Task: estimate the rev-vdW-DF2 on r2SCAN+rVV10 geometries result for one CH4 molecule in amorphous Si₂₈B₂₄N₅₄C₈H₁₀ cell representing SiBCN with 8 at.% H (lowest-energy site in one cell, centered 2.42 Å from the nearest atom of the pristine glass, shortest H–H contact 2.20 Å) (remark: not checked against measurements; the glass is a bond-switching model; for the intact gas, which may also react with the glass).
Answer: solution energy (from the free gas, negative if bound) -0.39 eV

Q: What does r2SCAN ΔSCF on r2SCAN+rVV10 geometries give for a surface O atom (bonded to H and 2 Al; accepting an H bond from O, donating an H bond to Cl, donating an H bond to O; 2.5 Å below the adsorbate-free surface's top heavy atom) beside reacted ClF3 (split into ClFO (with O from the slab, with no bond to the surface) and 2 × F (on Al)) on a-Al₂O₃ with OH coverage of 7.2 nm⁻² (coverage 0.90 × 10¹⁴ cm⁻²) (remark: its lab check passed, but had no case like this; one small patch, and a learned potential made the glass; the surface is metastable, as it has a lower form; other products may be lower)?
A: The core-level O 1s binding energy (from the vacuum level of the adsorbate-free surface, calibrated to one measured line) is 538.25 eV, the core-level O 1s binding-energy shift (relative to the substrate's own line) is 2.22 eV, the initial-state part of the O 1s shift (relative to the substrate's own line) is 1.79 eV and the final-state (screening) part of the O 1s shift (relative to the substrate's own line) is 0.43 eV.

Task: estimate the RPBE result for a (011) twin in NiSi (MnP prototype) (remark: not checked against measurements).
Answer: grain boundary energy 0.230 J/m²

Task: estimate the transition-state theory on rev-vdW-DF2//r2SCAN+rVV10 result for the reaction O-H* + MoCl5 → O-MoCl4* + HCl at a full inhibitor layer of acetic acid (bound by AcOH + OH* → C2H3O2* + H2O; 3.4 per nm²) on amorphous SiO₂ with 4.1×10¹⁴ OH/cm² (supercell area 1.45 nm², p_gas = 10 Pa) (remark: not checked against measurements; one patch of a glass that a learned potential made; the slab has a lower form; with estimated vibrations).
Answer: log10 of the rate constant of the reaction from the adsorbed state in s⁻¹ (400 °C) -5.1